formula  symmetry  system  method  remark  result
clean (001) surface of C54-type TiSi2  -  tetrakis(dimethylamido)hafnium adsorbed on a full inhibitor layer of acetic acid (bound by AcOH → C2H3O2* + H*; 3.2 per nm²), 1.57 nm² of surface per supercell  r2SCAN+rVV10  the slab has a lower form  nearest-neighbour distance from the molecule's H to surface Ti 2.52 Å; height of the precursor Hf atom above the topmost heavy atom of the undisturbed layer 1.0 Å; Q_Bader(adsorbate) 0.01 e
clean Ru(0001) surface  -  (cyclopentadienyl)tris(dimethylamido)hafnium adsorbed on a full inhibitor layer of CF3COOH (bound by CF3COOH → C2O2F3* + ½ H2; 6.3 per nm²), less one molecule per cell,, 1.57 nm² slab cell, gas phase at 10 Pa  transition-state theory on optB88-vdW//r2SCAN+rVV10  not checked against measurements; the adsorbed precursor is ionized, so this holds only at about one per cell; with estimated vibrations  base-10 logarithm of the equilibrium fractional coverage of the intact adsorbate at 250 °C, without reactions -5.1
InP (F-43m) with a substitutional magnesium concentration of 1.2×10²¹ cm⁻³ (6.25% of the indium sublattice)  -  neutral dopants in a periodic supercell, lattice constants fixed at the undoped r2SCAN+rVV10 values, without SOC  r²SCAN  not checked against measurements  zone-folding-corrected Fermi velocity ratio vF(doped)/vF(undoped band) 0.94; spectral weight of the band crossing EF after unfolding 95 %; Mg-derived fraction of the band at the Fermi level EF 0.7 %; projection of the pristine host band onto the atom the dopant replaces, at the Fermi surface 1.7 %
hydroxylated (-111) surface of monoclinic ZrO2, with 4.5 bridging OH groups per nm²  -  reaction O-H* + HfCl4 → O-HfCl3* + HCl at a full inhibitor layer of ethanol (bound by EtOH + OH* → C2H5O* + H2O; 4.5 per nm²), less one molecule per cell,, 1.33 nm² slab cell, gas phase at 10 Pa  transition-state theory on r2SCAN+rVV10  not checked against measurements; from a constrained structure, not a true saddle; the true top may be higher; with estimated vibrations  log10 of net reaction events per site per second at 150 °C, disregarding competing reactions 3.0; log10 of net reaction events per site per second at 250 °C, disregarding competing reactions 4.1; log10 of net reaction events per site per second at 350 °C, disregarding competing reactions 4.1
gas-phase dissociative electron attachment e⁻ + SnMe3(vinyl) → SnMe2(vinyl)⁻ + CH3  -  -  ωB97M-V//ωB97X-D3(BJ)  not checked against measurements  0 K thermochemical threshold energy 1.27 eV
rhombohedral antimony tritelluride  R-3m  sodium interstitial, dopant-favourable growth limit, μ_Na − μ_Na(elemental) = -1.68 eV  r2SCAN+rVV10 with HSE06 band edges  an unsure finite-size correction; a lower state may be missing; not checked against measurements  E_f(q = +1, EF = E_VBM) 0.56 eV; formation energy with the Fermi level at midgap 0.78 eV
reaction Ni(tmeda)Cl* → Ni(tmeda)* + Cl* on Ni-terminated δ-Ni2Si(100) (axes b < a < c)  -  tmeda: tetramethylethylenediamine  r2SCAN+rVV10//rev-vdW-DF2  this method puts whole depositions too far uphill  reaction energy with each species adsorbed separately -0.38 eV
hydroxylated m-HfO2(-111) with terminal and bridging OH coverages of 2.3 and 2.3 nm⁻²  -  O atom (in C2H3O2; bonded to C, and to Hf of the surface; one of 2 alike) of reacted acetic acid (split into C2H3O2 (on Hf) and H (on O)), adsorbed at an areal density of 0.76/nm²  r2SCAN+rVV10  other products may be lower  internuclear distance of the oxygen-carbon bond 1.25 Å; O–Hf bond length to the surface 2.20 Å; height h above the top non-H atom of the adsorbate-free slab 0.3 Å